Pd3AgBi (P21/m) was studied in DFT-r2SCAN, where its mean imaginary dielectric constant ε₂ due to interband transitions at wavelengths of 800 to 2500 nm equals 38.

Mg8Pd2Pt (C2/m, monoclinic) was studied in DFT-r2SCAN, where its DOS at EF with SOC equals 0.32 per eV per atom.

TaNbFe (I4mm, tetragonal) was studied in DFT-r2SCAN, where its minimum tantalum–iron bond distance d_min equals 2.67 Å and its minimum niobium–iron bond distance d_min equals 2.69 Å.

Within DFT-r2SCAN, Zr6PdZn (Pm-3, cubic) is found to have an average net Bader charge per Zr atom of 0.60 e, an average net Bader charge per Pd atom of -2.11 e and an average net Bader charge per Zn atom of -1.48 e.

Within DFT-r2SCAN, digenite (Cu9S5) is found to have a width of the hyperbolic region of 0.17 eV and a mean imaginary dielectric constant ε₂ due to interband transitions at wavelengths of 800 to 2500 nm of 3.4.

LiBaBiS3 (Pnma, orthorhombic) was studied in DFT-r2SCAN, where its conduction-band effective mass equals 0.37 mₑ.

LaMgAl11O19 (lanthanum magnesium hexaluminate) (P63mc, hexagonal) was studied in DFT-r2SCAN, where its average atomic basin volume of lanthanum from Bader analysis equals 17.6 Å3, its average atomic basin volume of magnesium from Bader analysis equals 4.8 Å3, its average atomic basin volume of aluminum from Bader analysis equals 3.2 Å3 and its average atomic basin volume of oxygen from Bader analysis equals 12.7 Å3.

Rb4V6O12(TeO6)(TeO3)2 (R-3c, rhombohedral) was studied in DFT-r2SCAN, where its total magnetic moment per atom equals 0.00 Bohr magnetons per atom.

SrYPt2As2 (P63/mmc, hexagonal) was studied in DFT-r2SCAN, where its small-sphere absorption in water over the 400–700 nm range equals 21 μm²/μm³ and its small-sphere absorption in water over the 700–1350 nm range equals 6.0 μm²/μm³.

Within DFT-r2SCAN, CaPtZn11 (C2/m, monoclinic) is found to have an elastic constant C44 of 67.7 GPa, an elastic constant C55 of 38.1 GPa, an elastic constant C66 of 26.0 GPa, an elastic constant C15 of -3.9 GPa, an elastic constant C25 of 1.2 GPa and an elastic constant C35 of 6.7 GPa.

La2CrO2Se2 (P-1, triclinic) was studied in DFT-r2SCAN, where its elastic constant C44 equals 48.3 GPa, its elastic constant C55 equals 23.9 GPa, its elastic constant C66 equals 31.3 GPa, its elastic constant C14 equals 5.1 GPa, its elastic constant C15 equals 2.0 GPa and its elastic constant C16 equals 8.6 GPa.

Within DFT-r2SCAN, La2CoCuGa (P21/m, monoclinic) is found to have an orbital-resolved DOS at EF for La 5d (eV⁻¹ per La atom) of 0.93, an orbital-resolved DOS at EF for La 4f (eV⁻¹ per La atom) of 0.095, an orbital-resolved DOS at EF for Co 3d (eV⁻¹ per Co atom) of 0.59, an orbital-resolved DOS at EF for Cu 3d (eV⁻¹ per Cu atom) of 0.12, an orbital-resolved DOS at EF for Ga 4s (eV⁻¹ per Ga atom) of 0.032 and an orbital-resolved DOS at EF for Ga 4p (eV⁻¹ per Ga atom) of 0.78.

Rb2InPuBr6 (P21/c, monoclinic) was studied in r2SCAN+U, where its abs(m_spin) on Pu (SOC) equals 4.64 μ_B and its total spin moment (SOC included) equals 4.85 μB per formula unit.

Within r2SCAN+rVV10, Ba5Sb5As2 (C2/m, monoclinic) is found to have a Drude plasma energy ħΩ_p of 1.58 eV, a root-mean-square Fermi velocity of 3.01 ×10⁵ m/s, a ρλ of 67.5 ×10⁻¹⁶ Ω m², a smallest intraband plasma frequency of 0.92 eV, a Drude plasma energy (maximum over directions) of 1.83 eV and a ρλ along the most favorable axis of 50.7 ×10⁻¹⁶ Ω m².

Within DFT-r2SCAN, Mg4Pd2AgAu (R-3m, rhombohedral) (remark: metallic, and in good metals electrons carry most of the heat) is found to have a bulk/shear modulus ratio of 2.82, a longitudinal acoustic velocity of 4.21 km/s, a speed of sound (transverse waves) of 2.06 km/s, a vm of 2.32 km/s, a θ_Debye of 270 K and a theoretical minimum κL of 0.71 W/m-K.

Within DFT-r2SCAN, ordered Ba3In0.5Al0.5 (I4/mmm, tetragonal) is found to have an orbital-resolved DOS at EF for Ba 5d (eV⁻¹ per Ba atom) of 0.60, an orbital-resolved DOS at EF for In 5s (eV⁻¹ per In atom) of 0.040, an orbital-resolved DOS at EF for In 5p (eV⁻¹ per In atom) of 0.56 and an orbital-resolved DOS at EF for Al 3p (eV⁻¹ per Al atom) of 0.58.

Within DFT-r2SCAN, Ta5Nb6Au (Immm, orthorhombic) is found to have a volume per atom of 17.9 Å³ per atom.

Within DFT-r2SCAN, Ti2MnCoIr2Ga2 (P-4m2) is found to have a total magnetic moment per atom of 0.22 Bohr magnetons per atom.

Ag3Mg2P5O16 (P2/c, monoclinic) was studied in DFT-r2SCAN, where its a-axis hole effective mass equals 3.7 mₑ.

BiMgAuTe3 (P21/m, monoclinic) was studied in r2SCAN+rVV10, where its Drude plasma energy ħΩ_p equals 2.21 eV, its root-mean-square Fermi velocity equals 4.67 ×10⁵ m/s, its ρλ equals 50.5 ×10⁻¹⁶ Ω m², its smallest intraband plasma frequency equals 0.99 eV, its Drude plasma energy (maximum over directions) equals 2.62 eV and its ρλ along the most favorable axis equals 33.0 ×10⁻¹⁶ Ω m².

Within r2SCAN+U, CsK2Mn3(P2O7)2Cl (P2/c, monoclinic) is found to have a calculated minimum direct band gap of 4.12 eV.

Within r2SCAN+U, Sr2MnCrO6 (Fm-3m, cubic) is found to have an optical reflectivity R at 450 nm of 28 %, an optical reflectivity R at 550 nm of 24 %, an optical reflectivity R at 633 nm of 25 % and an optical reflectivity R at 650 nm of 25 %.

Ba2MgGa3 (Cm, monoclinic) was studied in DFT-r2SCAN, where its ρλ figure of merit along the worst transport axis equals 28.9 ×10⁻¹⁶ Ω m².

C26H36Br2N4O6 (P-1, triclinic) was studied in r2SCAN+rVV10, where its minimum hydrogen–oxygen bond distance d_min equals 1.02 Å, its minimum hydrogen–nitrogen bond distance d_min equals 1.03 Å, its minimum carbon–hydrogen bond distance d_min equals 1.08 Å, its minimum carbon–oxygen bond distance d_min equals 1.22 Å, its minimum carbon–nitrogen bond distance d_min equals 1.33 Å and its C–C nearest-neighbor distance equals 1.38 Å.